Simulation summary

| Crystal | System | Functional | Shortest bond from adsorbate O to surface Mo [Å] | Shortest hydrogen bond (O-H···O, from the adsorbate's H to the acceptor) [Å] | Largest change in C-O bond length on adsorption [Å] | Largest change in O-H bond length on adsorption [Å] | Largest change in C-C bond length on adsorption [Å] |
|---|---|---|---|---|---|---|---|
| acetic acid adsorbed on Mo(110), with half a layer of O in threefold hollows (2×1) | coverage 0.89 per nm², intact | r²SCAN+rVV10 | 2.18 | 1.51 | -0.070 | 0.069 | -0.018 |